Calculations on gaseous C6F12O (name: perfluoro(2-methyl-3-pentanone)) with binary-encounter-Bethe (BEB) theory on G0W0 levels//ωB97X-D3(BJ) (remark: not checked against measurements) yield a peak position of the electron-impact ionization cross section of 118 eV.
With r²SCAN+rVV10 with HSE06 band edges, we obtain for the Auᵢ defect in ordered AlSb₀.₅As₀.₅ in P-4m2, tetragonal (an ordered alloy, in the growth that favours it most, with chemical potentials relative to the elements of -0.42 eV for Au) (remark: a lower state may be missing; not checked against measurements) an E_f(q = +1, EF = E_VBM) of 1.30 eV, an E_f(q = -1, EF = E_VBM) of 3.34 eV and a formation energy for EF in the middle of the band gap of 1.96 eV.
Calculations on phosphorus ingress at the (100) face of copper (1.7 P atoms/nm², from its most stable site on the surface to that 2.15 to 4.3 Å deep) with rev-vdW-DF2 (remark: not checked against measurements; the saddle leads to a state with a displaced host atom) yield an overall energy barrier without zero-point correction of 3.22 eV, a ΔE_ZPE (transition state minus initial state) of 0 eV and a kinetic prefactor (300 °C) of 3.2e+12 s⁻¹.
Calculations on an O atom (bonded to 4 Zn; 3.36 Å from the defect) at an O vacancy holding one H (charge +1; as H on metal; the missing O was bonded to 1 Ga and 3 Zn; nearest metals Zn at 1.9 Å, Ga at 2.0 Å, Zn at 2.0 Å, Zn at 2.4 Å and Zn at 3.1 Å) in amorphous ternary oxide containing gallium and zinc in a mole ratio of 1 to 5 with HSE06 on r²SCAN geometries (remark: such values missed their lab check; a learned potential made the glass) yield a ¹⁷O quadrupole coupling C_Q (eQV_zz/h) of -1.22 MHz.
Calculations on Sb on Hf's site in HfZrO4 in Pc (net spin 0 μB at charge -3 and 1 μB at charge -4, in a metastable form at charge -4) with DD-r²SCAN (remark: one charge is never the lowest (negative U); the same atoms are lower as another defect; the host also self-traps holes; such values missed their lab check) yield a FWHM at 0 K of the luminescence from hole capture by a centre of charge -4 of 0.54 eV.
With harmonic transition-state theory on RPBE//rev-vdW-DF2, we obtain for the reaction IrCp(CO)2* → Ir(CO)2* + (Cp)* on Ir(211) precovered with 7.7 CO per nm² (1.82 nm² cell) (remark: an adsorbate's ring lies on the surface, and has nearly left its metal; an adsorbed state may be short-lived; the saddle has no imaginary mode on a rigid slab; may be too fast, as any rise to the separated fragments isn't counted; the reactant is unbound in this method, so this means little) a log₁₀ of the forward rate constant kf (s⁻¹) at 200 °C of 12.0, a log₁₀ of the forward rate constant kf (s⁻¹) at 300 °C of 12.1 and a log₁₀ of the forward rate constant kf (s⁻¹) at 400 °C of 12.3.
Calculations on an O atom (of a hydroxyl; neighbours Ga at 1.97 Å (which has 4 O), Ga at 1.98 Å (5 O), In at 2.42 Å (6 O); H at 0.998 Å; 1.0 Å from the defect) at interstitial H (charge -1; as a hydroxyl; nearest metals Ga at 2.3 Å, Ga at 2.5 Å, Ga at 2.5 Å, Ga at 2.6 Å and In at 3.0 Å) in amorphous ternary oxide containing indium and gallium in a mole ratio of 1 to 2 with HSE06 ΔSCF on r²SCAN geometries (remark: a learned potential made the glass; metals trap two of the electrons, and in HSE06 such forms are almost never as stable as charge +1; includes a lasting rearrangement of the glass; without the cell's charged background, about 0.2 eV higher per unit of positive charge) yield an O 1s core-level shift (CLS) from the mean O binding energy in the pristine film of 2.16 eV.
With r²SCAN+rVV10//rev-vdW-DF2, we obtain for CH₂C(C)CH₂ adsorbed on the (10-11) facet of Ni₂Al₃ with Al as the terminating layer (remark: the same calculation in rev-vdW-DF2 missed its lab check) a formation energy referenced to gas-phase CH₄ and H₂ of 3.74 eV.